We ran PBEsol, on the structure from r2SCAN+U, of the electrons alone, at long wavelengths on Bi2MgMnO6 in R3 and found that its refractive index in PBEsol is 2.773 and its birefringence in PBEsol is 0.118.